With r2SCAN on r2SCAN+rVV10 geometries, we obtain for a surface Pt atom (bonded to 9 Pt, and to C of the adsorbate; 0.2 Å above the adsorbate-free surface's top heavy atom; Pt-Pt 2.77 to 2.91 Å, Pt-adsorbate C 1.84 Å) beside reacted Mo(CO)6 (split into C5MoO5 (on Pt) and CO (on Pt)) on bare Pt(111) surface (adsorbed at an areal density of 0.94/nm²) (remark: other products may be lower) a Bader charge of Pt (ground state) of 0.10 e and a Bader charge of Pt (with the core hole, counting its charge) of 0.12 e.